| crystal | symmetry | system | theory | remark | result |
|---|---|---|---|---|---|
| La4As2SbBi | P2/m | +2.4% uniaxial strain along [100] | TM | - | density of states N(E) averaged over approximately E_F ± 0.2 eV 0.132 states/eV per atom |
| K2PdF3Cl | Amm2 | - | DFT (PBEsol) | - | softest optical mode frequency at q = 0 (negative if unstable) 69.30 cm-1 |
| CSe2 | P42/mnm | strained +2.25% in shear between [110] and [001] | r2SCAN+D3(BJ) | - | strain energy 0.182 meV per atom; shear stress τ 0.079 GPa |
| Hf5Mn4Ru | P4/mmm | - | SevenNet-0 (machine-learned potential) | - | bulk modulus 171 GPa |
| Sr2TiMoO6 | Fm-3m | - | HISS | - | calculated electronic band gap 0.00 eV |
| Cu2CdSnS2Se2 | P1 | P1 order with 50% unlike pairs | DFT (r2SCAN) | - | energy relative to the ordered C2 structure 16.33 meV per atom |
| CrTiF6 | R-3 | - | PBEsol+DMFT | - | largest persistent d-electron local moment in the paramagnet 2.952 μB; largest unscreened (instantaneous) d-shell local moment 3.015 μB |
| Pb2Hg2STe3 | P3m1 | on the lattice of Cd2Hg2STe3 | hybrid DFT (HSE06) | - | calculated smallest direct gap 0.638 eV |
| La8W2Te4SeS | C2/m | - | DFT (PBEsol) | - | elastic-constant Debye temperature T_D 209.5 K |
| AgCuPS4 | I-4 | - | mBEEF | - | density of states N(E) averaged over approximately E_F ± 0.2 eV 0.667 states/eV per atom |
| Au5Pd2Zn | I4/mmm | - | hybrid DFT (HSE06) | - | density of states N(E) averaged over approximately E_F ± 0.2 eV 0.255 states/eV per atom |
| CoNi3 | P-6m2 | under biaxial strain of +0.5% in the (0001) plane | DFT (r2SCAN) | - | length of lattice vector a 2.473 angstrom; cell parameter along the c axis 8.048 angstrom; crystallographic density D_x 9.159 g cm⁻³; mean nearest-neighbour distance 2.460 angstrom; minimum first-shell coordination distance d_min of Ni 2.456 angstrom; longest Ni bond length in the first coordination shell 2.478 angstrom |
| MnCoNi2 | Pmmm | under biaxial strain of +0.75% in the (001) plane | DFT (PBEsol) | - | longest Ni bond length in the first coordination shell 2.512 angstrom; out-of-plane strain normal to (001) -0.434 % |
| Hf11Ru | Immm | under biaxial strain of -2.4% in the (010) plane | MACE-MPA-0 (machine-learned potential) | - | cell volume per atom 21.2 Å³ per atom |
| MgIrZn2O6 | R3 | - | MS1 | doubtful: it includes the strain energy of another functional's geometry | formation energy -1.31 eV/atom |
| MgZrPd2 | P4/mmm | - | DFT (r2SCAN) | - | formation energy -0.67 eV/atom |